DFT results

Ba2AgP (R3m) by DFT-r2SCAN -> ΔEf -0.78 eV per atom
NaSr2RbCl6 (R3, #146) by PET-OMAD-S (machine-learned potential) -> isotropic shear modulus μ (Hill approximation) 9.78 GPa, VRH Young's modulus 25.43 GPa, C11 33.90 GPa, C12 19.90 GPa, C13 13.47 GPa, C33 30.28 GPa
SrRu3Ga2 (P6/mmm) by AM05 -> magnetic moment 0.35 μB/atom
SnSiGe2 (Pm, #6) by r²SCAN+rVV10 (remark: doubtful: it includes the strain energy of another functional's geometry) -> ΔEf 0.08 eV per atom
PtIn2 (Fm-3m) by DFT (LDA) -> electronic density of states near the Fermi level (within about 0.2 eV) 0.387 states/eV per atom, mean Fermi speed 11.16 10⁵ m/s
RbLi2F3 (Immm) by DFT (LDA) -> mean atomic volume 11.4 A^3/atom
Y2AuGe (Amm2) by DFT-HSE06 -> wavenumber of the lowest-lying optical phonon at the Brillouin zone centre (negative if imaginary) 87.21 1/cm
SrPbHf2O6 (Imm2, #44) by DFT-PBEsol -> isotropic shear modulus μ (Hill approximation) 81.64 GPa, VRH Young's modulus 210.5 GPa, ν_VRH 0.289, polycrystalline P-wave velocity 5.497 km s⁻¹, shear sound speed (polycrystalline) 2.994 km s⁻¹
Hf6NiGe2 (P-62m) by BEEF-vdW -> ΔEf -0.50 eV per atom
TaNb2Cu6In3 (Cmmm) by HISS -> mean atomic volume 15.6 A^3/atom
SrCrF6 (P312, #149), fixed SrMoF6 cell by PBEsol+U -> magnetic moment 0.25 μB/atom
Pb2ZnO2I2 (C2/m, #12) by DFT-HSE06 -> calculated lowest direct band-gap energy E_dir 3.233 eV